Relaxed structures from a DFT study of the aqueous equilibrium [Hf(C2O4)(H2O)6]²⁺ ⇌ [Hf(C2O4)(OH)(H2O)4]⁺ + H2O + H⁺; ligand, in any protonation state: oxalate

They can include metastable forms and fragments. Learned potentials proposed many of the starting structures.

A dissolved species (2 C, 9 H, 1 Hf and 9 O atoms, charge +1, singlet), relaxed in B3LYP-D4 in a continuum of water:
21
pbc="F F F"
Hf -0.018 0.081 -0.348
O 1.43 -1.298 0.43
C 1.117 -2.523 0.709
O 1.873 -3.372 1.159
C -0.38 -2.834 0.408
O -1.011 -1.804 -0.055
O -0.856 -3.943 0.603
O 1.941 1.156 -0.023
O -0.424 2.312 -0.692
O -2.233 0.401 -0.486
O -0.39 0.686 1.794
O 0.269 -0.126 -2.237
H -2.85 -0.252 -0.117
H 2.18 1.936 -0.55
H -1.21 1.121 2.08
H 0.414 -0.078 -3.186
H -0.192 2.938 0.014
H -0.093 2.696 -1.522
H -2.628 1.283 -0.394
H 2.735 0.599 0.054
H 0.326 1.02 2.36

A dissolved species (2 C, 11 H, 1 Hf and 10 O atoms, charge +1, singlet), relaxed in B3LYP-D4 in a continuum of water:
24
pbc="F F F"
Hf 0.152 -0.172 0.149
O 1.156 0.484 -1.677
C 0.711 0.14 -2.835
O 1.199 0.442 -3.919
C -0.569 -0.745 -2.744
O -0.933 -0.964 -1.522
O -1.133 -1.164 -3.746
O -2.147 0.105 0.589
O -0.696 -2.089 1.088
O 1.925 1.208 0.725
O 0.065 0.334 2.36
O 1.606 -1.551 0.227
O -0.531 1.99 -0.213
H 0.146 1.257 2.652
H -2.488 0.076 1.497
H 2.486 1.396 -0.047
H 2.482 -1.327 -0.118
H -1.439 -2.089 1.713
H -1.263 2.341 0.32
H 0.116 2.707 -0.321
H -2.741 -0.446 0.054
H -0.602 -0.086 2.928
H -0.023 -2.697 1.436
H 2.519 0.848 1.405

A dissolved species (2 C, 9 H, 1 Hf and 9 O atoms, charge +1, singlet), relaxed in B3LYP-D4 in a continuum of water:
21
pbc="F F F"
Hf 0.255 0.153 0.124
O -1.735 0.953 0.236
C -2.617 0.466 1.048
O -3.769 0.856 1.177
C -2.056 -0.721 1.888
O -0.821 -0.98 1.605
O -2.745 -1.308 2.71
O -0.496 -1.224 -1.501
O -0.008 1.703 -1.492
O 1.437 -1.687 0.644
O 2.158 0.094 -1.153
O 1.146 1.343 1.34
H -0.095 -2.093 -1.669
H -0.813 -0.883 -2.354
H 0.749 2.198 -1.845
H -0.744 2.329 -1.382
H 2.395 -1.721 0.49
H 1.242 -2.163 1.468
H 2.754 0.86 -1.094
H 2.067 -0.114 -2.098
H 1.698 1.937 1.857

A dissolved species (2 C, 9 H, 1 Hf and 9 O atoms, charge +1, singlet), relaxed in B3LYP-D4 in a continuum of water:
21
pbc="F F F"
Hf -0.233 -0.149 0.28
O -0.872 -0.854 -1.648
C -1.428 -0.061 -2.507
O -1.829 -0.374 -3.619
C -1.546 1.398 -1.975
O -1.061 1.527 -0.783
O -2.046 2.289 -2.648
O 0.477 -2.255 -0.001
O -1.818 -0.609 1.265
O 1.811 0.305 -0.566
O 0.181 1.738 1.433
O 0.97 -0.775 2.128
H 0.941 1.842 2.029
H 0.573 -0.593 2.996
H -2.517 -0.875 1.87
H 1.173 -2.656 0.546
H 2.328 1.08 -0.289
H 2.442 -0.398 -0.795
H 0.51 -2.657 -0.884
H 1.903 -0.508 2.189
H 0.041 2.586 0.978

A dissolved species with 12 outer waters (2 C, 33 H, 1 Hf and 21 O atoms, charge +1, singlet), relaxed in B3LYP-D4 in a continuum of water:
57
pbc="F F F"
Hf -0.271 0.716 0.002
O -2.412 0.813 -0.399
C -3.276 0.389 0.446
O -4.498 0.385 0.289
C -2.623 -0.15 1.749
O -1.342 -0.097 1.715
O -3.304 -0.572 2.684
O -0.253 -1 -1.357
O -0.613 1.871 -1.886
O 1.129 -0.535 1.126
O 1.736 1.227 -0.861
O -0.059 2.416 1.026
H 0.212 -1.879 -1.185
H -0.737 -1.05 -2.232
H 0.162 2.041 -2.442
H -1.406 1.738 -2.484
H 1.949 -0.923 0.717
H 0.853 -1.128 1.88
H 2.41 1.61 -0.237
H 2.204 0.61 -1.477
H 0.409 3.221 0.71
O -2.674 1.418 -3.496
H -2.757 1.973 -4.287
H -3.574 1.401 -3.068
O 0.969 -3.264 -0.88
H 1.829 -2.936 -0.543
H 0.505 -3.633 -0.087
O 1.747 2.047 3.085
H 1.714 1.124 3.378
H 1.002 2.129 2.438
O 0.503 -2.21 3.107
H 1.251 -2.451 3.674
H -0.238 -1.951 3.72
O 3.339 2.437 0.904
H 4.294 2.312 0.999
H 2.932 2.245 1.788
O -5.075 1.334 -2.265
H -5.691 0.71 -2.68
H -4.92 0.978 -1.357
O -1.596 -1.104 -3.632
H -2.013 -0.21 -3.694
H -1.023 -1.173 -4.412
O -0.391 -4.113 1.334
H -0.17 -5 1.657
H -0.067 -3.495 2.033
O -1.586 -1.489 4.661
H -1.999 -2.237 5.118
H -2.257 -1.181 4.005
O 3.188 -1.759 -0.056
H 3.362 -1.33 -0.924
H 4.049 -1.906 0.363
O 1.599 4.532 0.245
H 2.363 3.931 0.383
H 1.579 4.694 -0.711
O 3.1 -0.47 -2.48
H 2.588 -0.969 -3.138
H 3.847 -0.088 -2.968

A dissolved species with 12 outer waters (2 C, 33 H, 1 Hf and 21 O atoms, charge +1, singlet), relaxed in B3LYP-D4 in a continuum of water:
57
pbc="F F F"
Hf -0.501 0.141 0.279
O -2.626 0.338 -0.139
C -3.516 0.218 0.776
O -4.732 0.32 0.614
C -2.895 -0.079 2.171
O -1.615 -0.128 2.135
O -3.596 -0.246 3.17
O -0.781 -1.458 -1.266
O -0.702 1.611 -1.337
O 0.394 -1.57 1.325
O 1.495 -0.022 -0.692
O 0.345 1.641 1.313
H -0.036 -2.119 -1.351
H -0.964 -1.152 -2.196
H 0.085 2.087 -1.735
H -1.459 1.633 -1.982
H 1.282 -1.934 1.066
H 0.351 -1.61 2.323
H 2.341 0.134 -0.224
H 1.628 0 -1.676
H 1.05 2.189 0.912
O 2.056 0.647 3.239
H 1.62 -0.153 3.601
H 1.373 1.03 2.634
O -1.057 -0.532 -3.774
H -1.377 -1.117 -4.477
H -1.712 0.205 -3.7
O -2.686 1.553 -3.148
H -2.784 2.32 -3.732
H -3.589 1.367 -2.774
O 0.488 -1.605 3.984
H -0.363 -1.418 4.462
H 0.846 -2.415 4.377
O 1.228 -3.219 -1.52
H 1.9 -2.974 -0.847
H 1.666 -3.081 -2.374
O 3.603 0.226 1.062
H 4.555 0.326 1.21
H 3.155 0.337 1.946
O 2.677 2.833 0.158
H 3.162 3.598 0.503
H 3.178 2.045 0.453
O 1.6 0.152 -3.354
H 0.688 -0.108 -3.628
H 2.206 -0.388 -3.883
O 2.842 -2.448 0.639
H 3.261 -3.085 1.238
H 3.296 -1.588 0.787
O 1.448 2.782 -2.343
H 1.735 1.978 -2.821
H 1.997 2.813 -1.526
O -5.118 0.955 -2.1
H -5.775 1.665 -2.157
H -5.036 0.756 -1.138
O -1.852 -0.991 5.237
H -2.26 -1.717 5.733
H -2.516 -0.744 4.55

A dissolved species with 12 outer waters (2 C, 35 H, 1 Hf and 22 O atoms, charge +1, singlet), relaxed in B3LYP-D4 in a continuum of water:
60
pbc="F F F"
Hf -0.117 -0.148 -0.155
O 1.097 0.365 -1.964
C 0.717 0.014 -3.134
O 1.264 0.322 -4.196
C -0.558 -0.87 -3.107
O -0.991 -1.083 -1.921
O -1.065 -1.291 -4.148
O -2.385 -0.108 0.124
O -0.867 -2.181 0.605
O 1.375 1.483 0.527
O -0.47 0.178 2.028
O 1.54 -1.327 0.153
O -0.866 1.846 -0.897
H -0.351 1.089 2.385
H -2.805 0.341 0.893
H 1.655 2.141 -0.159
H 2.339 -1.091 -0.353
H -1.735 -2.153 1.037
H -1.439 2.367 -0.257
H -0.163 2.464 -1.208
H -2.968 0.065 -0.667
H -0.118 -0.465 2.715
H -0.257 -2.732 1.162
H 2.159 1.138 1.022
O 3.772 -0.098 -1.386
H 2.929 0.298 -1.687
H 4.122 0.534 -0.74
O -0.016 2.836 2.526
H 0.43 3.249 3.281
H 0.678 2.651 1.859
O 1.437 3.298 -1.441
H 1.544 4.245 -1.271
H 1.946 3.099 -2.271
O 2.139 -5.848 1.56
H 2.366 -6.291 2.393
H 1.482 -6.43 1.147
O 1.192 -3.284 1.919
H 1.539 -4.197 1.783
H 1.596 -2.69 1.237
O -2.224 3.259 0.898
H -2.858 2.637 1.317
H -1.487 3.305 1.546
O 3.114 0.065 2.044
H 2.795 0.114 2.958
H 2.577 -0.643 1.627
O -3.771 -1.744 -3.746
H -2.8 -1.703 -3.913
H -3.913 -2.598 -3.31
O 0.412 -1.541 3.827
H 1.163 -1.196 4.335
H 0.786 -2.261 3.261
O 2.769 2.612 -3.713
H 3.683 2.364 -3.504
H 2.321 1.761 -3.935
O -3.963 0.349 -1.979
H -4.892 0.464 -1.731
H -3.952 -0.422 -2.602
O -3.723 1.223 2.114
H -4.69 1.155 2.072
H -3.493 1.066 3.043

A dissolved species with 12 outer waters (2 C, 35 H, 1 Hf and 22 O atoms, charge +1, singlet), relaxed in B3LYP-D4 in a continuum of water:
60
pbc="F F F"
Hf -0.54 -0.748 -0.46
O 0.764 -0.345 -2.199
C 0.481 -0.798 -3.359
O 1.182 -0.697 -4.371
C -0.889 -1.529 -3.404
O -1.455 -1.599 -2.257
O -1.342 -1.971 -4.463
O -2.797 -0.222 -0.423
O -1.814 -2.487 0.4
O 1.369 0.191 0.297
O -0.938 -0.154 1.611
O 0.647 -2.417 -0.23
O -0.753 1.48 -0.848
H -0.709 0.764 1.938
H -3.011 0.571 0.111
H 2.189 0.136 -0.255
H 1.561 -2.294 -0.523
H -2.668 -2.197 0.759
H -1.534 1.891 -0.406
H 0.008 2.063 -0.586
H -3.292 -0.123 -1.287
H -1.034 -0.783 2.383
H -1.397 -3.046 1.076
H 1.64 -0.039 1.227
O 3.733 0.226 -1.025
H 3.75 0.186 -2.02
H 4.413 -0.392 -0.719
O -4.164 0.108 -2.685
H -4.202 -0.7 -3.259
H -5.088 0.35 -2.521
O -1.108 -1.944 3.555
H -0.864 -1.608 4.43
H -0.323 -2.457 3.241
O 0.89 2.108 4.747
H 1.851 2.018 4.653
H 0.617 1.316 5.237
O -4.1 -2.094 -4.322
H -3.119 -2.173 -4.393
H -4.384 -2.901 -3.868
O 1.062 -3.032 2.345
H 0.913 -2.888 1.366
H 1.461 -3.909 2.443
O -0.452 2.33 2.349
H 0.041 2.308 3.202
H 0.16 2.702 1.673
O -2.788 2.296 0.798
H -3.319 3.1 0.692
H -2.155 2.472 1.527
O 3.733 0.14 -3.728
H 3.887 1.017 -4.111
H 2.816 -0.106 -4.005
O 1.022 3.244 0.176
H 0.879 4.166 -0.085
H 2.003 3.092 0.121
O 2.152 -0.524 2.768
H 1.611 -0.07 3.433
H 1.827 -1.454 2.76
O 3.683 2.785 -0.012
H 3.783 1.865 -0.356
H 4.111 2.777 0.858
